Simulation summary

At the WC level, YCo₃B₂ in P6/mmm (pressurized to 15 GPa) shows a density of states N(E) averaged over approximately EF ± 0.2 eV of 0.497 states/eV per atom.

According to r²SCAN, Al₂AsSb in Pmn2₁ (pressurized to 6 GPa) has a largest Sb–ligand distance in the first coordination shell of 2.596 angstrom and a volume change of -7.613 %.

According to HISS, CuZn₂Al₆ in P6̄2m has a volume of 15 Å³ per atom.

According to DD-r2SCANH, Sc₂O₃ (scandium sesquioxide) in Pbcn (same cell size and shape as In₂O₃) has a calculated band-gap energy of 6.1 eV. In the lab, unstrained Sc2O3 (Ia-3) shows a band gap of 5.7 eV.